Simulation summary

When a (10-11)-oriented rhombohedral HoOF surface (9.7 Å film) is calculated with HSE06, the net magnetic moment μ is 1.33 μB/atom.

When VMoCu10 [C2/m] is calculated with r²SCAN (remark: doubtful), the net magnetic moment μ is 0.08 μB/atom.

When a (110)-oriented Hf2VPt surface [P4/mmm, no. 123] (9.2 Å film) is calculated with vdW-DF2, the net magnetic moment μ is 0.23 μB/atom.

We ran r²SCAN on a (100)-oriented FePd2Ni5 surface [I4/mmm, no. 139] (7.3 Å film) and found that its net magnetic moment μ is 0.97 μB/atom.

We ran r2SCAN+rVV10 on a (100)-oriented CoPt3Ni2 surface [C2/m, no. 12] (6.5 Å film) and found that its net magnetic moment μ is 0.88 μB/atom.

We ran PBEsol on Ni2Co5Ru3 [Amm2, no. 38] and found that its net magnetic moment μ is 0.62 μB/atom.

When a (001) film of CeSbTe (about 9 Å thick, with Se for the outermost Te) is calculated with HSE06, the net magnetic moment μ is 0.33 μB/atom.

When MnCoFe3Ni3 [I4mm, no. 107] is calculated with r²SCAN, the net magnetic moment μ is 1.98 μB/atom.

We ran HISS on a (100)-oriented Mg4MnSTe4 surface [I-4, no. 82] (9.8 Å film) and found that its net magnetic moment μ is 0.50 μB/atom.

When a (001)-oriented VNbO4 surface [I4_1/a, no. 88] (7.6 Å film) is calculated with HSE06, the net magnetic moment μ is 0.33 μB/atom.

We ran HSE06 on a (110)-oriented Heusler TbPd2Sn surface (9.5 Å film) and found that its net magnetic moment μ is 1.59 μB/atom.

We ran r²SCAN on a (10-10)-oriented Zr3CoAl3Sn2 surface [P-62m, no. 189] (12.1 Å film) and found that its net magnetic moment μ is 0.08 μB/atom.